According to r²SCAN+D3(BJ)-ATM, a (101)-oriented surface of SrCu₂S₂ in I4/mmm (thickness t = 10.7 Å) has a surface energy per unit area of 0.8 J m-2.

At the GGA-PBE level, a (001)-oriented surface of cubic SrSi₂ (thickness t = 6.6 Å) shows a surface energy per unit area of 0.8 J m-2.

At the r²SCAN level, a (001)-oriented surface of PdNiGeSi in P2₁ (thickness t = 16.7 Å) (remark: doubtful: the cells may differ in a second way, such as a distortion that only some of them made, so their differences needn't come from the stated change) shows a surface energy per unit area of 0.9 J m-2.

According to DFT-LDA, a (11-20)-oriented surface of TiAlO₃ in R3c (thickness t = 4.9 Å) has a surface energy per unit area of 1.7 J m-2.

At the PET-MAD-S 1.6 (machine-learned potential) level, a (001)-oriented surface of Cu₂As in P4/nmm (thickness t = 17.8 Å) shows a surface energy per unit area of 0.7 J m-2.

According to PET-OMat-S (machine-learned potential), the (110) surface of CsCl-type CoSi in Pm-3m (7.8 Å film) has a surface energy per unit area of 0.8 J m-2.

At the GGA-PBEsol level, a (100)-oriented surface of ScCu₂PS₂ in I4/mmm (thickness t = 7.3 Å) shows a surface energy per unit area of 0.8 J m-2.

At the PET-OMAD-S (machine-learned potential) level, a (0001)-oriented surface of hcp Pb (thickness t = 11.7 Å) shows a surface energy per unit area of 0.3 J m-2. When Pb (fcc, Fm-3m) is measured, the mean surface energy is 0.61 J/m² (value for 0 K).

According to MEAM (force field), a (11-20)-oriented surface of CoCu in P-6m2 (thickness t = 4.9 Å) has a surface energy per unit area of 1.7 J m-2.

At the MACE-MPA-0 (machine-learned potential) level, a (001)-oriented surface of Al₄SiO₈ in C2/m (thickness t = 14.8 Å) shows a surface energy per unit area of 1.5 J m-2.

According to WC, the (100) surface of TiNbO4 in I-4m2 (7.8 Å film) (remark: doubtful: it includes the strain energy of another functional's geometry) has a surface energy per unit area of 0.7 J m-2.

According to GGA-PBE, a (100)-oriented surface of Co₂GeSi in P2₁ (thickness t = 4.5 Å) has a surface energy per unit area of 1.4 J m-2.

At the PBE+D3(BJ) level, a (11-20)-oriented surface of GaAlO₃ in R-3 (thickness t = 9.9 Å) (remark: doubtful: it includes the strain energy of another functional's geometry) shows a surface energy per unit area of 2.0 J m-2.

According to GGA-PBEsol, the (001) surface of LiScTe4 in P21/c (3.5 Å film) has a surface energy per unit area of 0.4 J m-2.

According to GGA-PBEsol, a (100)-oriented surface of Mn₂CoNiP₂ in Pmn2₁ (thickness t = 3.4 Å) has a surface energy per unit area of 2.2 J m-2.

At the PET-OMAD-S (machine-learned potential) level, a (11-20)-oriented surface of ferroelectric LiNbO₃ in R3c (thickness t = 7.8 Å) shows a surface energy per unit area of 1.2 J m-2.

At the GGA-PBE level, the (110) surface of antifluorite Na2S in Fm-3m (9.3 Å film) shows a surface energy per unit area of 0.4 J m-2.

According to PW91, a (001)-oriented surface of tetragonal WSi₂ in I4/mmm (thickness t = 15.7 Å) (remark: doubtful: it includes the strain energy of another functional's geometry) has a surface energy per unit area of 2.4 J m-2.

At the GGA-PBE level, a (001)-oriented surface of NaCl-type KI (thickness t = 18.0 Å) shows a surface energy per unit area of 0.1 J m-2. In experiments on it, the surface energy is 0.139 J/m² ((001) face, extrapolated to 0 K, cleavage or contact angle).

According to GGA-PBE, a (100)-oriented surface of TiVO₄ in I-4m2 (thickness t = 7.5 Å) has a surface energy per unit area of 0.4 J m-2.

At the GGA-PBEsol level, a (010)-oriented surface of Sc₃In₂N₅ in Immm (thickness t = 6.9 Å) shows a surface energy per unit area of 1.1 J m-2.

At the MS2 level, a (100)-oriented surface of MnP-type CoP (thickness t = 12.5 Å) (remark: doubtful: it includes the strain energy of another functional's geometry) shows a surface energy per unit area of 2.2 J m-2.

According to PET-OMat-S (machine-learned potential), a (11-20)-oriented surface of CoCuSi₄ in R-3m (thickness t = 7.8 Å) has a surface energy per unit area of 1.1 J m-2.

At the optB88-vdW level, a (100)-oriented surface of HfNF in Pmn2₁ (thickness t = 6.6 Å) shows a surface energy per unit area of 1.9 J m-2.

At the GGA-PBE level, a (100)-oriented surface of NiCuAl₂ in Imm2 (thickness t = 5.5 Å) (remark: doubtful: it includes the strain energy of another functional's geometry) shows a surface energy per unit area of 1.4 J m-2.

At the PET-OMat-S (machine-learned potential) level, a (110)-oriented surface of Nb₃MoCo₂ in Fmm2 (thickness t = 6.4 Å) shows a surface energy per unit area of 2.5 J m-2.

At the PW91 level, a (110)-oriented surface of TlIn in Imma (thickness t = 8.4 Å) (remark: doubtful: it includes the strain energy of another functional's geometry) shows a surface energy per unit area of 0.3 J m-2.

According to PW91, a (11-20)-oriented surface of Hg₃SeTe₂ in P3m1 (thickness t = 9.0 Å) (remark: doubtful: it includes the strain energy of another functional's geometry) has a surface energy per unit area of 0.1 J m-2.

According to GGA-PBEsol, the (001) surface of C49 TiSi2 in Cmcm (7.1 Å film) (remark: doubtful: it includes the strain energy of another functional's geometry) has a surface energy per unit area of 1.9 J m-2.

At the GGA-PBEsol level, the (11-20) surface of FeCoSi4 in R-3m (5.7 Å film) (remark: doubtful: it includes the strain energy of another functional's geometry) shows a surface energy per unit area of 1.8 J m-2.

At the GGA-PBE level, a (100)-oriented surface of VO₂(R) (thickness t = 13.6 Å) (remark: doubtful: it includes the strain energy of another functional's geometry) shows a surface energy per unit area of 0.4 J m-2.

According to LAK, the (110) surface of Si2CGe in I-42d (5.3 Å film) (remark: doubtful: it includes the strain energy of another functional's geometry) has a surface energy per unit area of 1.4 J m-2.